CaCo$_{2}$Si$_{2}$N (#139) by PBEsol => wavenumber of the lowest-lying optical phonon at the Brillouin zone centre (negative if imaginary) 143.3 cm⁻¹